First-principles data

Calculations on ordered GaAs0.8Sb0.2 in I-4 with PET-OMat-S (machine-learned potential) (remark: without LO-TO splitting) yield a highest phonon wavenumber at q = 0 (without LO–TO splitting) of 247 cm^-1.